Simulation summary

formula & space group & system & functional & result \\
\hline
MgZn$_2$Se$_3$ & No. 156 & - & SCAN & calculated band gap 2.03 eV \\
Nb$_6$FeSn & No. 200 & Co replacing Fe (Co$_{Fe}$), 1 in 4 & PET-OMat-S (machine-learned potential) & substitution energy -0.05 eV \\
ZrIr$_2$Ni & No. 123 & Fe replacing Ni (Fe$_{Ni}$), 1 in 8 & MACE-MPA-0 (machine-learned potential) & substitution energy 0.64 eV \\
V$_3$CrSnTe$_8$ & No. 160 & - & PBEsol & mean density of states in a window of roughly ±0.4 eV centred on E$_F$ 0.517 states/eV per atom; spin polarization P close to the Fermi level 38.60 %; maximum atom-resolved spin moment 3.019 μB \\